DFT results

crystal, case, theory, remark, log10 of the rate constant from the adsorbed state in s⁻¹ at 250 °C
amorphous SiO2 with 4.1 OH/nm², "reaction O-H* + Ru(chd)(CO)3 → O-Ru(CO)3(chd·H)* (Ru(chd)(CO)3 = tricarbonyl(1,3-cyclohexadiene)ruthenium) at a full inhibitor layer of (dimethylamino)trimethylsilane (bound by SiMe3(NMe2) + H* → SiC3H9* + C2H7N; 2.8 per nm²), cell footprint 1.45 nm², gas pressure set to 10 Pa", transition-state theory on rev-vdW-DF2//r2SCAN+rVV10, "not checked against measurements; from a constrained structure, not a true saddle; one patch of a glass that a learned potential made; the slab has a lower form; with estimated vibrations", -33.0